Simulation summary

| Compound | Symmetry | System | Method | Formation energy E_f [eV] |
|---|---|---|---|---|
| triclinic ZrHf3O | P1 | neutral Zr vacancy defect (VZr) (13-fold site), 30-atom cell, from the pure elements | MACE-MPA-0 (machine-learned potential) | 2.54 |